First-principles data

- CaAuZn3 (space group I4mm): HSE12s (remark: without LO-TO splitting) highest zone-center phonon frequency 182 cm-1
- Ba2PdO4 (space group Cmmm, No. 65): PBEsol (remark: without LO-TO splitting) highest zone-center phonon frequency 481 cm-1